Computed values

r²SCAN predicts that Cu₄Gd₃Sn₄ in Immm has a lightness (L*) of 75, a redness (a*) of 1, a yellowness (b*) of -1 and a chroma C* of 2.
r²SCAN+rVV10 gives SSi₃Te₃Y₈ in R3̄m a lightness (L*) of 67, a redness (a*) of 6, a yellowness (b*) of 1 and a chroma C* of 6.
r²SCAN predicts that BiIn₅Mg₂ in Pbam has a lightness (L*) of 93, a redness (a*) of 0.00, a yellowness (b*) of 0.00 and a chroma C* of 0.00.
r²SCAN predicts that ordered SrIn₂.₅Ga₁.₅ in P4̄m2 has a lightness (L*) of 82, a redness (a*) of 1, a yellowness (b*) of -4 and a chroma C* of 5.
r²SCAN gives La2Ni3InGe4 in P-4m2 a lightness (L*) of 75, a redness (a*) of -1, a yellowness (b*) of 2 and a chroma C* of 2.
r²SCAN predicts that CaAuGa4 in Cmcm has a lightness (L*) of 86, a redness (a*) of 0.00, a yellowness (b*) of 2 and a chroma C* of 2.
r²SCAN predicts that GaMg₃Pd₂ in Fd3̄m has a lightness (L*) of 85, a redness (a*) of 0.00, a yellowness (b*) of 4 and a chroma C* of 4.
r²SCAN predicts that Pd₂PrSi in Pnma has a lightness (L*) of 78, a redness (a*) of -2, a yellowness (b*) of 8 and a chroma C* of 8.
r²SCAN predicts that GaNSr in P4/nmm has a lightness (L*) of 59, a redness (a*) of 11, a yellowness (b*) of 12 and a chroma C* of 17.
r²SCAN gives AlLaSiY in Amm2 a lightness (L*) of 73, a redness (a*) of 2, a yellowness (b*) of -3 and a chroma C* of 4.
r²SCAN predicts that TiPd3Be2 in P4/mmm has a lightness (L*) of 78, a redness (a*) of 4, a yellowness (b*) of 3 and a chroma C* of 5.
r²SCAN predicts that AsCaIr in P2₁3 has a lightness (L*) of 78, a redness (a*) of -7, a yellowness (b*) of 4 and a chroma C* of 8.
r²SCAN predicts that Sr2Rh6P5 in I4/mmm has a lightness (L*) of 74, a redness (a*) of -1, a yellowness (b*) of 4 and a chroma C* of 4.
r²SCAN predicts that In₅La₉Ru₄ in I4/mmm has a lightness (L*) of 77, a redness (a*) of -2, a yellowness (b*) of -2 and a chroma C* of 3.
r²SCAN predicts that GaMnPt₂ in I4/mmm has a lightness (L*) of 77, a redness (a*) of 1, a yellowness (b*) of 5 and a chroma C* of 5.
r²SCAN+rVV10 predicts that BiP in C2/m has a lightness (L*) of 81, a redness (a*) of -1, a yellowness (b*) of 13 and a chroma C* of 13.
r²SCAN predicts that Sc₃Se₂Sn in Immm has a lightness (L*) of 70, a redness (a*) of 0.00, a yellowness (b*) of 2 and a chroma C* of 2.
r²SCAN predicts that CCo₂CrZn in P4/mmm has a lightness (L*) of 77, a redness (a*) of 1, a yellowness (b*) of 4 and a chroma C* of 4.
r²SCAN predicts that Ag₂MgZr in Fm3̄m has a lightness (L*) of 76, a redness (a*) of 0.00, a yellowness (b*) of 9 and a chroma C* of 9.
r²SCAN gives AgScZn₄ in F4̄3m a lightness (L*) of 82, a redness (a*) of 9, a yellowness (b*) of 18 and a chroma C* of 20.
r²SCAN gives AlRu₂Y₂ in C2/c a lightness (L*) of 79, a redness (a*) of 1, a yellowness (b*) of 0.00 and a chroma C* of 1.
r²SCAN+rVV10 predicts that IrLa₄PTe₂ in P2/m has a lightness (L*) of 67, a redness (a*) of -4, a yellowness (b*) of -1 and a chroma C* of 5.
r²SCAN predicts that Au₂HfRh in Pmmn has a lightness (L*) of 74, a redness (a*) of 3, a yellowness (b*) of -5 and a chroma C* of 6.
r²SCAN predicts that Ge₃Ir₂Sr₃ in Cmcm has a lightness (L*) of 72, a redness (a*) of -1, a yellowness (b*) of 5 and a chroma C* of 5.